a-SiO$_{2}$ (4.1 Si-CH$_{3}$/nm²), C atom (in C3H6O2; bonded to 2 H and 2 C) of reacted EtCOOH (turned into C4H9O2 (with CH3 from the slab, on Si)), coverage 0.69 per nm² | r2SCAN+rVV10 (remark: one small patch, and a learned potential made the glass; other products may be lower) | distance from C to its nearest bonded H neighbour: 1.09 Å | maximum C–H bond length: 1.10 Å | minimum C–C bond length: 1.52 Å | longest C-C bond distance: 1.53 Å | z coordinate relative to the highest non-hydrogen atom of the slab without adsorbate: 0.8 Å
amorphous InGaZnO4 of low density (4.75 g/cm³), O atom (bonded to 1 In and 2 Ga at 1.83 to 2.27 Å), defect-free, quenched sample 3 | LAK on r2SCAN geometries (remark: such values missed their lab check; a learned potential made the glass) | ¹⁷O quadrupolar coupling constant C_Q: 4.55 MHz
clean Ru(0001), trichloro(cyclopentadienyl)hafnium adsorbed on a full inhibitor layer of acetylacetone (enol) (bound by Hacac → C5H7O2* + ½ H2; 2.5 per nm²), less one molecule per cell,, 1.57 nm² cell, gas at 10 Pa | transition-state theory on r2SCAN+rVV10 (remark: not checked against measurements; with estimated vibrations) | log10 θ$_{mol}$,eq (fractional, non-reactive) at 250 °C: -2.1
diamond cubic elemental silicon, (Ge$_{\mathrm{Si}}$ + N$_{\mathrm{Si}}$) complex, charge 0, spin 1/2, about C3v symmetry, nucleus: Si with 4 Si at 2.35 to 2.36 Å, 5.86 Å from the atom with the most spin, mean of 3 alike | hybrid DFT (HSE06) (remark: sensitive to the k-mesh; the isotropic part lacks core polarization) | ²⁹Si isotropic hyperfine coupling constant: -19.3 MHz | anisotropic ²⁹Si hyperfine constant b (A∥ = a + 2b): -2.09 MHz
monoclinic hafnium dioxide in P2$_{1}$/c, (N$_{\mathrm{O}}$ + H$_{\mathrm{i}}$) complex, on the O site with 3 Hf neighbours at a mean 2.08 Å, net spin 0 μB at charge +2 and 1 μB at charge +1 | DFT (r2SCAN) (remark: one charge is never the lowest (negative U); one vibration describes it poorly; from an extrapolated curve; such barriers missed their lab check, and real ones can be far lower) | E$_{b}$,n (classical, CC diagram, q = +2 before capture): 0.00 eV | Marcus activation energy for electron capture by the defect in charge state +2: 0.02 eV